{"compound": "(101) face of alpha-cristobalite SiO2 carrying 4.9 hydroxyls per square nanometre as single silanols", "system": "I atom (in HHfI2O; bonded to Hf; one of 2 alike) of the adsorbed product of the step O-HfI3* + H2O → O-HfI2(OH)* + HI (earlier: HfI4 binds at O-H and loses I as HI), coverage = 0.61/nm2", "method": "r²SCAN+rVV10", "remark": "the product may have lower forms", "bonded I–Hf distance [angstrom]": 2.72, "height above the topmost non-hydrogen atom of the adsorbate-free surface [angstrom]": 3.2}